Simulation summary

DFT-r2SCAN predicts that Sn6Cu6Pb3Sr3Ba6Sb2S32 (R3) (element: Sb) has a range of the isomer shifts of ¹²¹Sb's sites of 0.07 mm/s and a quadrupole coupling of ¹²¹Sb of 0.54 mm/s.